Simulation summary

Crystal  Space group  Case  Method  Remark  Result
rutile SnO2  P4_2/mnm, tetragonal  -  HSE06  -  on-site force constant of O along the softest direction 4.9 eV/Å²; O self-force constant in the principal direction of intermediate stiffness 16.7 eV/Å²; maximum principal value of the onsite force-constant tensor Φii of the oxygen atom 24.6 eV/Å²
zinc blende BN  -  point defect O(i), charge +1, 1 unpaired electron  PBEsol  from a small supercell, whose images affect the defect strongly  on-site force constant of O along the softest direction 10.3 eV/Å²; O self-force constant in the principal direction of intermediate stiffness 35.1 eV/Å²; maximum principal value of the onsite force-constant tensor Φii of the oxygen atom 74.0 eV/Å²
AlN  -  point defect O(i), neutral  r2SCAN  -  on-site force constant of O along the softest direction 3.2 eV/Å²; O self-force constant in the principal direction of intermediate stiffness 19.1 eV/Å²; maximum principal value of the onsite force-constant tensor Φii of the oxygen atom 45.7 eV/Å²
AlSb  -  point defect O(i), charge -2  HSE06  -  on-site force constant of O along the softest direction 4.7 eV/Å²; O self-force constant in the principal direction of intermediate stiffness 17.2 eV/Å²; maximum principal value of the onsite force-constant tensor Φii of the oxygen atom 17.2 eV/Å²
cubic diamond (C)  -  point defect O(C), charge -2  HSE06  from a small supercell, whose images affect the defect strongly  on-site force constant of O along the softest direction 11.0 eV/Å²; O self-force constant in the principal direction of intermediate stiffness 30.8 eV/Å²; maximum principal value of the onsite force-constant tensor Φii of the oxygen atom 61.0 eV/Å²
InP  -  point defect O(P), charge -1  PBEsol  from a small supercell, whose images affect the defect strongly  onsite force constant Φii of the oxygen atom along any direction 5.2 eV/Å²
zinc-blende BP  F-43m  interstitial O, neutral  HSE06  from a small supercell, whose images affect the defect strongly  on-site force constant of O along the softest direction 2.8 eV/Å²; O self-force constant in the principal direction of intermediate stiffness 6.8 eV/Å²; maximum principal value of the onsite force-constant tensor Φii of the oxygen atom 80.6 eV/Å²
GaN  -  point defect O(i), charge +1, 1 unpaired electron  PBEsol  from a small supercell, whose images affect the defect strongly  on-site force constant of O along the softest direction 2.6 eV/Å²; O self-force constant in the principal direction of intermediate stiffness 15.5 eV/Å²; maximum principal value of the onsite force-constant tensor Φii of the oxygen atom 40.0 eV/Å²
GaAs  -  point defect O(As), charge -1, O relaxed off the site  r2SCAN  rough, as a distortion around the defect is nearly unstable  on-site force constant of O along the softest direction 2.5 eV/Å²; O self-force constant in the principal direction of intermediate stiffness 10.2 eV/Å²; maximum principal value of the onsite force-constant tensor Φii of the oxygen atom 15.1 eV/Å²
Ge  -  point defect O(Ge), charge -1, 1 unpaired electron, O relaxed off the site, like an interstitial beside a vacancy  PBEsol  from a small supercell, whose images affect the defect strongly; the host's gap nearly or wholly closes in this functional; rough, as an atom is too loosely held to be harmonic; the force constants are rough; sensitive to a small gap between the defect's levels  on-site force constant of O along the softest direction 0.6 eV/Å²; O self-force constant in the principal direction of intermediate stiffness 3.3 eV/Å²; maximum principal value of the onsite force-constant tensor Φii of the oxygen atom 20.3 eV/Å²
InAs  -  point defect O(As), charge +1  r2SCAN  the host's gap nearly or wholly closes in this functional; rough, as an atom is too loosely held to be harmonic  on-site force constant of O along the softest direction 2.7 eV/Å²; O self-force constant in the principal direction of intermediate stiffness 9.1 eV/Å²; maximum principal value of the onsite force-constant tensor Φii of the oxygen atom 9.1 eV/Å²
Si  -  point defect O(Si), charge -1, 1 unpaired electron, O relaxed off the site, like an interstitial beside a vacancy  r2SCAN  -  on-site force constant of O along the softest direction 2.3 eV/Å²; O self-force constant in the principal direction of intermediate stiffness 4.9 eV/Å²; maximum principal value of the onsite force-constant tensor Φii of the oxygen atom 37.8 eV/Å²